Calculations on interstitial Na at the coherent twin boundary on (111) in GaAs (space group F-43m) (a rotation twin, charge +1) with PBEsol on rescaled r²SCAN geometries (VASP) (remark: not checked against measurements; uncertain by about 0.005 eV from the potential step across the fault) yield a minimum segregation energy over sites in the planar fault, for the side of the polar fault on which the defect has the lower energy, negative if bound to the fault of -0.418 eV.